DFT results

[r²SCAN+rVV10] clean (110) surface of RuAl, surface Al atom (bonded to 6 Ru and 4 Al, and to W of the adsorbate; 0.1 Å below the adsorbate-free surface's top heavy atom; one of 2 alike) beside reacted WCl6 (split into Cl4W (on Al and Ru) and 2 × Cl (on Al and Ru)), 1.00 nm⁻² coverage (remark: other products may be lower): shortest bond length Al-Ru = 2.52 Å, longest bond length Al-Ru = 2.63 Å, shortest bond length Al-Al = 2.91 Å, longest bond length Al-Al = 2.99 Å, bond length Al-W (to the adsorbate) = 3.03 Å